DFT results

crystal; symmetry; case; functional; remark; result
tetragonal BaPt4Si4; I4/m, #87; (001) face, 6.9 Å film; DFT (r2SCAN); -; work function 4.08 eV
monoclinic ordered Sc0.2Al0.8N; Cm, #8; Si_N center (site 4 of 5), 1 in 15; DFT (PBEsol); -; computed gap between filled and empty levels 0.200 eV
tetragonal CoSn2; I4/mcm, #140; Cu_Co center, 1 in 8; r²SCAN+rVV10; -; substitution energy 0.22 eV
Ti4WGe3; I4/mcm; (101) surface, 6.8 Å film; HSE12s; doubtful: it includes the strain energy of another functional's geometry; surface energy 2.12 J/m2
tetragonal YTi2Rh2; I4/mmm, #139; V_Rh^× center, 25-atom cell; r²SCAN+D3(BJ)+SOC; -; density of states within about 0.4 eV of the Fermi level 0.995 states/eV per atom
monoclinic WP2; C2/m, #12; P_W^× center, 36-atom cell, P-rich; r²SCAN+SOC; doubtful: it includes the strain energy of another functional's geometry; formation energy 2.19 eV
cubic Ir7Co; Fm-3m, #225; Pd_Co center, 1 in 4; DFT (r2SCAN); -; "density of states within about 0.4 eV of the Fermi level 0.926 states/eV per atom; spin polarisation near the Fermi level 1.85 %; largest spin moment on one atom 2.247 μB"
hexagonal ordered Sn0.5Ge0.5; P6_3/mmc, #194; (0001) face, 7.1 Å film, hydrogen-capped; hybrid DFT (HSE06); -; computed band gap 0.67 eV
Sc3PdSn2; P4/mmm; -; DFT (r2SCAN); -; volume 21.1 Å³/atom
NbCu2; I4/mmm; (100) surface, 8.1 Å film; DFT (r2SCAN); -; "mean distance to the nearest neighbour 2.504 Å; distance between the film's outermost nuclei 6.651 Å; shortest distance between two atoms 2.437 Å"
monoclinic ordered Mg0.5Zn2.5Pd; C2/m, #12; -; HSE12s+SOC; -; computed band gap 0.00 eV
ZrTi2Ni4Ge4; Imm2; -; MACE-MPA-0 (machine-learned potential); -; "transverse speed of sound in a polycrystal 3.196 km/s; elastic Debye temperature 435.7 K"
B2 ScZn; Pm-3m, #221; (110) face, 7.0 Å film; DFT (LDA); -; computed band gap 0.00 eV
CaYAuSn; F-43m; -; r²SCAN+SOC; -; formation energy -0.83 eV/atom
monoclinic Sr2Au2Sb; C2/m, #12; Sb_Au^× center, 30-atom cell, from the pure elements; DFT (PBEsol); doubtful: it relaxed to a cell whose proportions differ from the given one's by over 8%; formation energy 0.02 eV
trigonal Ca2MgS3; P-3m1, #164; Se_S center (next to 6 Ca), 1 in 12; evGW@r²SCAN; -; "computed widest gap near the Fermi level 4.849 eV; computed gap between filled and empty levels 4.849 eV"
hexagonal ScAuGa; P-62m, #189; -; PET-OMat-S (machine-learned potential); -; "elastic constant C44 62.67 GPa; Poisson's ratio (Hill average) 0.304"
orthorhombic Ca2MgO3; Immm, #71; (001) face, 9.8 Å film; GW (G0W0 from PBEsol); doubtful; computed band gap 3.76 eV
LaTa2Ir2; I4/mmm; -; DFT (r2SCAN); -; "lattice constant a 4.461 Å; lattice constant c 10.68 Å"
monoclinic ordered ZnGeP1.5As0.5; C2, #5; -; HSE12; -; computed band gap 2.01 eV
Hf2ZrTi5N8; R3m; -; DFT (LDA); -; density of states within about 0.4 eV of the Fermi level 0.392 states/eV per atom
cubic Ce4Rh12Si; Im-3m, #229; V_Rh^× center (12-fold site), 34-atom cell; DFT (r2SCAN); -; "mean outward shift of the defect site's first shell of neighbours -0.058 Å; largest shift of a host atom 0.135 Å"
Ti2Mo2Ru; I4/mmm; (110) surface, 6.5 Å film; hybrid DFT (HSE06); -; density of states within about 0.2 eV of the Fermi level 0.552 states/eV per atom
La5Sn2Ge; Pbam; (010) surface, 6.3 Å film; DFT (r2SCAN); -; "mean distance to the nearest neighbour 3.082 Å; distance between the film's outermost nuclei 5.166 Å; shortest distance between two atoms 2.988 Å"
trigonal TaWN2; P3m1, #156; (11-20) face, 4.5 Å film; DFT (r2SCAN); doubtful: the cells may differ in a second way, such as a distortion that only some of them made, so their differences needn't come from the stated change; surface energy 1.39 J/m2
B19 TiAu; -; (100) face, 9.2 Å film; HSE12s; doubtful: the cells may be in different spin or electronic states, so their differences needn't come from the stated change; work function 4.06 eV
In3Al2PSb4; Cm; -; DFT (PBEsol); -; formation energy -0.12 eV/atom
wurtzite BeO; P6_3mc, #186; -; hybrid DFT (HSE06); -; median energy of the optical transitions 16.43 eV
tetragonal Nb5W3; P4/mmm, #123; -; DFT (PBEsol); without LO-TO splitting; highest zone-center phonon 253 cm-1
IrWO5; Amm2; N substituting for O (next to 2 W), 2.86% N; DFT (r2SCAN); -; "lattice constant a 3.763 Å; lattice constant b 3.916 Å; lattice constant c 12.37 Å; mean distance from the doped site to its 2 nearest neighbours 1.821 Å; change in volume per atom 0.121 %"
orthorhombic Ti2Cu3Al3; Pmmm, #47; Cu_Ti^× center, 32-atom cell; DFT (r2SCAN); -; density of states within about 0.4 eV of the Fermi level 0.630 states/eV per atom
SrAl2Ge2O8; P-3; (11-20) surface, 8.0 Å film; DFT (LDA); -; ionization potential 5.88 eV